Calculated properties

Calculations on CsEu(SO4)2 in P-3 with HSE yield a theoretical bandgap energy of 3.0 eV.
Calculations on CuBeCr4S8 in #216 with HSE yield a theoretical bandgap energy of 0.0 eV.
With HSE, we obtain for LiPb2InBr6 in R3 a theoretical bandgap energy of 2.9 eV.
With HSE, we obtain for SmGaSb2 in #20 (remark: 4f levels left out) a theoretical bandgap energy of 0.0 eV.
Calculations on C11H11NO5 in #2 with HSE yield a theoretical bandgap energy of 3.8 eV.
With HSE, we obtain for SbHCl6 in P-1 a theoretical bandgap energy of 3.2 eV.
With r²SCAN, we obtain for LaMgPd2Al in I-4m2 a theoretical bandgap energy of 0.0 eV.
Calculations on MgNiCo5O12 in #1 with HSE yield a theoretical bandgap energy of 2.4 eV.
With HSE, we obtain for BaMnFeP2 in #119 a theoretical bandgap energy of 0.3 eV.
Calculations on BaCo2SbF8 in #2 with HSE yield a theoretical bandgap energy of 0.0 eV.
Calculations on Li3RhH6 in #62 with HSE yield a theoretical bandgap energy of 3.5 eV.
With HSE, we obtain for Pb3O(BO3)F in #57 a theoretical bandgap energy of 3.1 eV.
With HSE, we obtain for Cs2V5O13 in I4mm a theoretical bandgap energy of 2.6 eV.
With HSE, we obtain for Na2LaBr4 in #74 a theoretical bandgap energy of 0.0 eV.
With HSE, we obtain for BiSe2 in #12 a theoretical bandgap energy of 1.4 eV.
With r²SCAN, we obtain for NaTcF6 in #149 a theoretical bandgap energy of 0.4 eV.
Calculations on Ca2Pt2Si in #43 with HSE yield a theoretical bandgap energy of 0.0 eV.
Calculations on K4Pa3NpN8 in R-3m with HSE yield a theoretical bandgap energy of 2.3 eV.
With r²SCAN, we obtain for YCo2B2 in #2 a theoretical bandgap energy of 0.0 eV.
Calculations on Cu2Ge3Te4 in #12 with HSE yield a theoretical bandgap energy of 0.7 eV.
Calculations on Li5SbSe4 in Immm with HSE yield a theoretical bandgap energy of 1.5 eV.
Calculations on PbHgMn2Cl8 in P2/m with HSE yield a theoretical bandgap energy of 3.1 eV.
Calculations on Rb3SrCu2Cl9 in #164 with HSE yield a theoretical bandgap energy of 1.4 eV.
Calculations on RbNiPuSe3 in #11 with r²SCAN+rVV10 yield a theoretical bandgap energy of 0.0 eV.
With HSE, we obtain for FrPdIO6 in P312 a theoretical bandgap energy of 3.3 eV.
With HSE, we obtain for Rb2Pu3RuO12 in P2 a theoretical bandgap energy of 1.9 eV.
With r²SCAN+rVV10, we obtain for EuHAt in #129 a theoretical bandgap energy of 0.8 eV.
With HSE, we obtain for Rb3Ce2AcTe6 in #12 a theoretical bandgap energy of 2.4 eV.
With r²SCAN+rVV10, we obtain for NaAcS2 in #141 a theoretical bandgap energy of 3.0 eV.
With HSE, we obtain for HgPaI6 in #12 a theoretical bandgap energy of 1.6 eV.
With GW (G0W0@r²SCAN), we obtain for MoTe2 in P-6m2 a theoretical bandgap energy of 1.4 eV. Measurements on MoTe2 (2H) find a band gap of 1.0 eV (indirect).
Calculations on LaSnSe in #129 with HSE yield a theoretical bandgap energy of 0.0 eV.